1. NiAl$_{3}$ (No. 12), uniaxial ε_[100] = +2%, ε$_{⊥}$ = 0: MEAM (force field) (remark: without LO-TO splitting) top zone-centre optical mode 391 cm⁻¹
2. AlB$_{4}$N$_{5}$ (No. 82): PBEsol+D3 average electron effective mass 0.41 m_0
3. Nb$_{2}$VZn (No. 123): r2SCAN electron-phonon resistivity at 300 K 41.1 μΩ·cm
4. Ge$_{6}$SiC (No. 156), (0001) plane strained biaxially by -1.5%: GFN1-xTB (tight binding) (remark: without LO-TO splitting) top zone-centre optical mode 517 cm⁻¹
5. NbSi$_{3}$C$_{4}$ (No. 160): PET-OMAD-S (machine-learned potential) (remark: doubtful: the cell is unstable against strain in DFT) elastic modulus C$_{44}$ 30.05 GPa, Poisson's ratio (Voigt–Reuss–Hill average) 0.331
6. SeO2 (C2/c): HSE06+D3(BJ) (remark: doubtful: it relaxed to a cell whose proportions differ from the given one's by over 8%; without LO-TO splitting) top zone-centre optical mode 795 cm⁻¹
7. Mg3ZnGe2O8 (R-3m): HSE06+BSE n at 589 nm including e–h interaction 1.874
8. TiTa2W (P4/mmm): r2SCAN calculated density 14.31 g/cm3, average nearest-neighbor distance 2.796 Å, a 3.235 Å, c-axis length 6.582 Å, mean distance between the tungsten site and the 8 closest atoms 2.773 Å